DFT results

[PBEsol] KAlZr2O6 in Fm-3m, cubic: volume per atom = 13.9 A^3/atom
[PET-OMAD-S (machine-learned potential)] TiTaSiGe in Pmmm, orthorhombic, uniaxial strain ∥ [100]: -2%: volume per atom = 15.4 A^3/atom